formula  symmetry  method  density by the RPA [g/cm³]  lab value
cubic aluminum nitride  F-43m, no. 216  derived from the RPA on the volume (on r2SCAN's orbitals)  3.213  AlN (P63mc): density 3.3 g/cm³ (ceramic, AlN > 97%)
ScHfSi2  P21/m, no. 11  derived from the RPA on the volume (on r2SCAN's orbitals)  6.71  -
β-CsBiS2  P21/c  derived from the RPA on the volume (on r2SCAN's orbitals)  5.09  -
Fe4AlGe  P3m1, no. 156  derived from the RPA on the volume (on r2SCAN's orbitals)  7.19  -
RbH3P2O6  P-1, no. 2  derived from the RPA on the volume (on r2SCAN's orbitals)  2.614  -
orthorhombic perovskite strontium zirconate  Pnma, no. 62  derived from the RPA on the volume (on r2SCAN's orbitals)  5.46  density 5.48 g/cm³